Simulation summary

Formula, System, Functional, Remark, "Mean ICOHP of the intact back bonds to F, O before the modification (lifted surface Mg bonded to 2 F of the added atoms) [eV]", "Mean ICOHP of the intact back bonds to F, O after the modification (lifted surface Mg bonded to 2 F of the added atoms) [eV]"
"fluorinated MgO(111), with 13.1 bridging F per nm², after adsorbing 6.6 HF per nm²", 0.92 nm² cell, r2SCAN+rVV10, "a rebuilt layer, which a real surface needn't reach; from a provisional projection", -1.32, -1.14